crystal	space group	system	observed	theory	result
monoclinic HfO<sub>2</sub>	-	(001) facet, 7.9 Å thick layer	HfO2 (phase not stated): electron affinity = 2.7 eV	DFT-PBE	CBM depth below vacuum 2.88 eV
ScTiN2	P4/mmm	Al substituting for Sc, 1 in 8	-	DFT-PBEsol	electronic density of states near the Fermi level (within about 0.4 eV) 0.275 states/eV per atom